YScSn₆ in P4/mmm; DFT (r2SCAN); mean density of states in a window of roughly ±0.2 eV centred on EF 0.544 states/eV per atom
Ag2CdSiSTe3 in P1, P1 order with 50% unlike pairs; DFT (r2SCAN); E_f -0.3 eV/atom
Mg₂SiTe₄ in I4̄2m; WC (remark: doubtful: the differences between the cells may be largely numerical noise or rounding); shear modulus (VRH average) 9.00 GPa; VRH-averaged elastic modulus E 24.31 GPa; C11 47.87 GPa; C12 15.97 GPa; C13 25.37 GPa; C33 25.62 GPa
AuBiOSe in P4/nmm; MGGAC; calculated minimum direct band gap 0.935 eV